Simulation summary

Task: estimate the r2SCAN+rVV10 result for the etch step (*O)3Si(OH) + HF(g) + NH3(g) → (*O)2SiF(OH) + *OH + NH3(g) (HF breaking the Si-O back bond, with NH3 as the proton's relay) on amorphous SiO2 with 1.4 free OH per nm² (at the Si that starts bonded to O at 1.62, O at 1.64, O at 1.64 and O at 1.66 Å, whose 1.66 Å bond breaks, 1.45 nm² cell) (remark: one patch of a glass that a learned potential made; one site of one small amorphous model; the surface is metastable, as it has a lower form).
Answer: ΔE_ZPE (coadsorption of both molecules, before reaction) 0.25 eV and zero-point contribution to ΔE_rxn from separated reactants to separated products 0.13 eV

Q: What does PBEsol give for perovskite BaZrO3 with 1 Sc and 1 Ta both substituting for Zr per 8 formula units (minimum-energy arrangement found, unstressed, SG P2/m, axes of the pseudocubic cell labeled a ≤ b ≤ c, single domain, T = 0 K, fixed strain) (remark: the same calculation in r2SCAN+rVV10 missed its lab check; its symmetry isn't settled)?
A: The ⟨εs⟩ is 61.2, the εa(0) is 65.1, the b-axis static k value is 55.7 and the static relative permittivity along the c axis is 62.8.

Q: What does RPBE on r2SCAN geometries give for vacancy-mediated migration of Nb in AlRh (Pm-3m) (replacing rhodium, with a rhodium-site vacancy as its partner)?
A: The local magnetic moment on Nb in the most stable configuration is 0 μB.

Task: estimate the r2SCAN+rVV10 result for the band of the antisymmetric N-H stretch of NH2 bonded to Si (the higher in wavenumber of 2 such; one mode per cell) at the reacting site after the step N-H* + MoO2Cl2 → N-MoO2Cl* + HCl on Si(100)-(2×1), with one NH2 and one H on each dimer, and every NH2 on the same side of the row (1.2 nm² cell) (remark: not checked against measurements; the product may have lower forms).
Answer: integrated IR absorption intensity per cell, polarised along the surface normal 1.1 km/mol

Q: What does ωB97X-D3(BJ) give for the transition state of the gas-phase reaction MoH2Cp2 + SiH(NH2)3 → MoH3Cp + Si(NH2)3(cyclo[CHCHCHCHCH]) (triplet path; second reactant: a molecular model of a hydride on nitride; surface modeled: silicon nitride) (remark: another of the model's groups binds in the highest saddle, which may lie too low)?
A: The r(Mo–C) for the bond being broken is 2.35 Å, the Mayer bond order for the Mo-C bond being cleaved is 1.19, the r(Si–H) for the bond being broken is 1.60 Å, the Mayer bond order for the Si-H bond being cleaved is 0.47, the r_Mo–H (forming bond) is 1.77 Å and the MBO(Mo···H) for the bond being formed is 0.47.

Task: estimate the r²SCAN result for a pair made of a P-on-Si substitution and a Sc-on-Si substitution in 4H-SiC (P6_3mc) (4H polytype, charge +1, C1 symmetry, atom: the defect's P, with 4 C as neighbours).
Answer: on-site IFC along the stiffest principal axis (rest of the lattice fixed) 34.6 eV/Å², on-site IFC (intermediate axis, other atoms fixed) 29.5 eV/Å² and lowest eigenvalue of the single-atom Hessian (all other atoms frozen) 29.0 eV/Å²

Q: What does PBEsol ΔSCF on r2SCAN+rVV10 geometries give for an F atom (bonded to P; one of 3 alike) of intact adsorbed PF3 on bare Cu(111) slab (adsorbed at an areal density of 1.14/nm²) (remark: not checked against measurements)?
A: The F 1s binding energy shift relative to F bonded to P in gas-phase PF3 (work function of the adsorbate-free surface added) is -2.14 eV.

Task: estimate the r2SCAN on r2SCAN+rVV10 geometries result for a (0001) slab in vacuum with 2 cation layers cleaved from bulk wurtzite AlN (space group P6_3mc) ((2×2) cell, OH⁻(ads) on the (+) face, H⁺(ads) on the (−) face, 3 of each per 33 Å²) (remark: not checked against measurements; it may have no barrier to the lower form; sensitive to the arrangement of H; only metastable).
Answer: difference in vacuum energy level, positively poled face minus negatively poled face 2.14 eV

Task: estimate the r2SCAN-D4//ωB97X-D3(BJ) result for the gas-phase protolysis TiHBr3 + H2 → TiH2Br2 + HBr (remark: the same calculation in ωB97M-V missed its lab check on transition metals' reaction enthalpies).
Answer: ΔHr(T = 298 K) 201.5 kJ/mol

Task: estimate the r2SCAN on r2SCAN+rVV10 geometries result for a free-standing (100) film of 8 cation layers cut from polar orthorhombic (Pmn21) HfO2 (indexed on a 3.4 × 5.1 × 3.8 Å cell, with 2 H2O taken up on each face per 39 Å² cell) (remark: not checked against measurements; sensitive to the arrangement of H).
Answer: absolute difference in E_vac between the top and bottom surfaces 0.01 eV

Task: estimate the DD-PBE0 on HSE06 geometries result for a pair made of a Zr-on-Al substitution and interstitial H in sapphire (Al2O3) (charge -2, spin 1, about C3 symmetry, nucleus: Zr with 1 H at 1.78 Å and 6 O at 2.15 to 2.26 Å, part of the defect and with the most spin).
Answer: site spin magnetisation (Voronoi-cell integration) 1.222 electrons

Task: estimate the optB88-vdW//rev-vdW-DF2 result for Al(CH3CH(CH2)CH3)2(Me-amd) adsorbed on Al-terminated NiAl(100) (Me-amd: N,N'-dimethylacetamidinate) (remark: the same calculation in rev-vdW-DF2 missed its lab check on binding energies; some starts fell apart, so it may be short-lived).
Answer: ΔG_ads (harmonic approximation, 200 °C, 10 Pa) -1.46 eV, ΔG_ads (harmonic approximation, 300 °C, 10 Pa) -1.09 eV and ΔG_ads (harmonic approximation, 400 °C, 10 Pa) -0.72 eV

Q: What does r2SCAN on r2SCAN+rVV10 geometries give for a surface S atom (bonded to Ge, and to Hf of the adsorbate; accepting an H bond from S; 0.1 Å below the adsorbate-free surface's top heavy atom) beside the adsorbed product of the step S-H* + Hf(NMe2)4 → S-Hf(NMe2)3* + HNMe2 on Ge(100)-(2×1):H,SH with one of each on every dimer and all SH along the same edge of the row (adsorbed at an areal density of 0.78/nm²) (remark: the product may have lower forms)?
A: The ground-state q_Bader(S) is -0.99 e and the Bader atomic charge q(S) in the core-hole final state, hole charge counted is -0.61 e.

Q: What does rev-vdW-DF2 give for iridium (100) substrate carrying an adsorbed layer of atomic fluorine (slab area 1.19 × 10⁻¹⁴ cm² per cell)?
A: The φ (coverage 7.6 nm⁻²) is 6.73 eV, the q_Bader per adsorbate (average, 7.6 nm⁻²) is -0.55 e, the φ (coverage 10.1 nm⁻²) is 6.86 eV, the q_Bader per adsorbate (average, 10.1 nm⁻²) is -0.54 e, the φ (coverage 13.4 nm⁻²) is 7.93 eV and the q_Bader per adsorbate (average, 13.4 nm⁻²) is -0.49 e.

Task: estimate the transition-state theory with Eckart tunneling on ωB97M-V//ωB97X-D3(BJ) result for the gas-phase abstraction Rh(MeCp)(chd) + NH2 → Rh(cyclo[CH2CHCHCHCHCH])(MeCp) + NH3 (chd: 1,3-cyclohexadiene) (remark: not checked against measurements; overstated, as the saddle lies below the reactants).
Answer: log₁₀ reaction probability per collision (100 °C, high-pressure limit) -4.6, log₁₀ reaction probability per collision (200 °C, high-pressure limit) -4.5, log₁₀ reaction probability per collision (300 °C, high-pressure limit) -4.5 and log₁₀ reaction probability per collision (400 °C, high-pressure limit) -4.4

Task: estimate the PBEsol (partly with r2SCAN force constants) + T-matrix and Boltzmann transport result for a Li-on-In substitution in bixbyite In2O3 (Ia-3) (C2-symmetric In site, q = +1, 1 unpaired electron(s), no free-carrier scattering, 1×10²⁰ cm⁻³) (remark: the same calculation in r2SCAN missed its lab check on dopants that give free carriers; the defect's scattering is probably a little low; leaves out scattering by the defect's spin or reorientation).
Answer: lattice thermal conductivity at room temperature with a boundary scattering length of 20 nm 2.96 W m⁻¹ K⁻¹, lattice thermal conductivity at room temperature with a boundary scattering length of 100 nm 4.41 W m⁻¹ K⁻¹ and lattice thermal conductivity at room temperature with a boundary scattering length of 1000 nm 6.94 W m⁻¹ K⁻¹

Task: estimate the r2SCAN ΔSCF on r2SCAN+rVV10 geometries result for a C atom (bonded to H, N and C; one of 2 alike) of intact adsorbed pyridine on bare GaN (10-10) substrate (adsorbed at an areal density of 1.01/nm²) (remark: not checked against measurements).
Answer: initial-state part of the C 1s shift (relative to C bonded to H, N and C in gaseous pyridine) 1.57 eV

Task: estimate the TASK result for a near-interface hydrogen interstitial in a-HfO2/ML-WS2 (monolayer WS2, 0.4 Å from interface 1, O CN = 1 at q = +1, Hf CN = 1 at q = -1) (remark: one site in one model; one charge is only metastable; the same calculation in HSE06 missed its lab check).
Answer: thermodynamic charge transition level ε(+1/0) relative to the valence band maximum of monolayer WS2 3.86 eV

Task: estimate the PBEsol on HSE06 geometries result for a Cd-on-Si substitution in beta-Si3N4 (charge -1, spin 1/2, about Cs symmetry, nucleus: Cd with 4 N at 2.04 to 2.14 Å, part of the defect, 2.14 Å from the atom with the most spin) (remark: the isotropic part lacks core polarization).
Answer: isotropic hyperfine parameter a(¹¹¹Cd) 58.0 MHz and anisotropic ¹¹¹Cd hyperfine coupling constant b (A∥ = a + 2b) 6.33 MHz

Task: estimate the r2SCAN+rVV10//rev-vdW-DF2 result for cyclic C(CH2CH3)CH2CH2CH2CH adsorbed on the Rh(100) surface (remark: the same calculation in rev-vdW-DF2 missed its lab check).
Answer: chemisorption or physisorption energy (negative if bound) -2.04 eV and formation energy with CH4(g) and H2(g) as reference states 4.62 eV

Task: estimate the r²SCAN result for P-4m2 GaAlAs2 with 6.8×10²⁰ Se atoms/cm³ occupying 3.12% of the As positions (ordered alloy host at its undoped r2SCAN lattice constants, with a periodic neutral impurity array) (remark: the same calculation in HSE06 missed its lab check).
Answer: [m_opt(SOC) − m_opt(no SOC)]/m_opt(no SOC) for the rigid-band pristine host with the same number of electrons 0.0 %

Q: What does HSE06 give for Cd on Ti's site in tetragonal SrTiO3 (I4/mcm) (charge -1, spin 1/2, about C1 symmetry, nucleus: Cd with 6 O at 2.14 to 2.22 Å, part of the defect, 4.38 Å from the atom with the most spin) (remark: this charge is never the stable one; some of the distortion may be the host's own; the isotropic part lacks core polarization)?
A: The smallest-magnitude principal value of the ¹¹¹Cd hyperfine tensor is 27.2 MHz, the cadmium-111 principal hyperfine constant of middle magnitude is 78.3 MHz and the cadmium-111 principal hyperfine constant largest in magnitude is 81.9 MHz.

Q: What does LC-ωPBE-D3(BJ)/SMD//B3LYP-D4 with no outer waters give for the aqueous conversion of [Fe(C5H11NO2S)(OH)(H2O)4]²⁺ (octahedral, sextet, ligand bound by 1 carboxyl O, protonated at amine N) to [Fe(C5H10NO2S)(H2O)4]²⁺ (pentagonal bipyramidal, sextet, ligand bound by 1 amine N, 1 carboxyl O and 1 thioether S) (balanced by liquid water; ligand, in any protonation state: L-methioninate) (remark: not checked against measurements)?
A: The standard Gibbs free energy change at 25 °C is 14.9 kJ/mol.

Task: estimate the HSE06 result for C on O's site next to N on O's site in monoclinic ZrO2 (P21/c) (charge 0, spin 1/2, on the O site with 4 Zr at a mean 2.21 Å and the O site with 3 Zr at a mean 2.09 Å, about C1 symmetry, nucleus: N with 1 C at 1.41 Å and 3 Zr at 2.11 to 2.56 Å, part of the defect and with the most spin) (remark: this charge is never the stable one).
Answer: p contribution to the site's PAW-sphere spin magnetisation 0.230 electrons

Task: estimate the r²SCAN result for an O atom (bonded to 1 In, 1 Ga and 2 Zn at 1.85 to 2.09 Å) in amorphous In-Ga-Zn oxide (In:Ga:Zn = 1:1:4) (defect-free, quenched sample 6) (remark: such values missed their lab check; a learned potential made the glass).
Answer: ¹⁷O quadrupole coupling constant (C_Q) 2.30 MHz and η (EFG) 0.53

Task: estimate the transition-state theory on HSE06//r2SCAN+rVV10 with r2SCAN+rVV10's prefactor result for an isolated Bi adatom on the bare GaAs(110) surface (remark: the same calculation in r2SCAN+rVV10 missed its lab check on barriers).
Answer: Γ_hop per path in the second easiest direction at 25 °C 4.2e-08 s⁻¹, Γ_hop per path in the second easiest direction at 100 °C 0.00040 s⁻¹, Γ_hop per path in the second easiest direction at 250 °C 13 s⁻¹ and Γ_hop per path in the second easiest direction at 400 °C 4400 s⁻¹

Q: What does r²SCAN give for an O atom (bonded to 4 In; to 3 In without the defect; 3.58 Å from the defect) at an O vacancy (charge +2; the missing O was bonded to 2 In, 1 Ga and 1 Zn; nearest metals Ga at 2.0 Å, In at 2.1 Å, Zn at 2.2 Å, In at 2.2 Å and In at 3.4 Å) in amorphous In-Ga-Zn oxide (In:Ga:Zn = 3:2:1) (remark: such values missed their lab check; a learned potential made the glass)?
A: The ¹⁷O quadrupole coupling constant (C_Q) is 2.04 MHz and the η (EFG) is 0.78.

Q: What does r²SCAN give for an O atom (bonded to 1 In and 2 Ga; 3.34 Å from the defect) at interstitial H (charge -1; as a hydroxyl; nearest metals Ga at 2.5 Å, In at 2.7 Å, In at 2.8 Å, In at 3.2 Å and Ga at 3.2 Å) in a-InGaZnO (In:Ga:Zn = 1:4:1) (remark: such values missed their lab check; a learned potential made the glass; metals trap two of the electrons, and in HSE06 such forms are almost never as stable as charge +1; the sign means little, as η is near 1)?
A: The ¹⁷O quadrupole coupling constant (C_Q) is 4.95 MHz and the η (EFG) is 0.90.

Q: What does PBEsol ΔSCF on HSE06 geometries give for an O atom (bonded to 1 Al at 1.76 Å and 2 Zr at 2.00 to 2.39 Å; 2.1 Å from the defect's centre; 0.4 Å into the amorphous ZrO2 from the interface) at an O vacancy (charge +1; spin moment 1 μB; 0.5 Å into the amorphous Al2O3 from the interface) in a stack of bilayer of a-ZrO2 on top of a-Al2O3 (remark: atoms' shifts narrowly missed their lab check; one small model of the interface)?
A: The initial-state component of the O 1s CLS vs. the same atom in the defect-free cell is 0.25 eV and the contribution of final-state screening to the oxygen 1s XPS shift compared with the same atom without the defect is -0.01 eV.

Q: What does dielectric-dependent r2SCAN hybrid on r2SCAN geometries give for the full screw dislocation in InP (F-43m) (1/2⟨110⟩ dislocation, line along ⟨110⟩, most stable core structure found, dipole array with a core–core distance of 20 Å) (remark: the same calculation in HSE06 missed its lab check)?
A: The E_HOMO − E_VBM(bulk), with bulk Eg = 1.5 eV is 0.35 eV and the lowest unoccupied state above the bulk valence band maximum, for a bulk band gap of 1.5 eV is 1.42 eV.

Task: estimate the r2SCAN on HSE06 geometries result for a pair made of a P-on-Ge substitution and an Y-on-Ge substitution in α-quartz GeO2 (charge +1, spin 1/2, about C1 symmetry, nucleus: O with 1 Ge at 1.71 Å and 1 Y at 2.06 Å, 2.87 Å from the atom with the most spin) (remark: a lower, rearranged state exists; in a test radical the isotropic part was over 25% off the all-electron value).
Answer: a_iso(¹⁷O) -15.5 MHz and anisotropic ¹⁷O hyperfine coupling constant b (A∥ = a + 2b) -13.7 MHz

Q: What does binary-encounter-Bethe (BEB) theory on G0W0 levels//ωB97X-D3(BJ) give for gaseous PtBr (name: platinum monobromide) (remark: not checked against measurements)?
A: The electron-impact total ionization cross section (TICS) at 70 eV is 12.1 Å², the electron-impact total ionization cross section (TICS) at 100 eV is 11.5 Å², the electron-impact total ionization cross section (TICS) at 200 eV is 8.96 Å², the electron-impact total ionization cross section (TICS) at 500 eV is 5.22 Å² and the electron-impact total ionization cross section (TICS) at 1000 eV is 3.15 Å².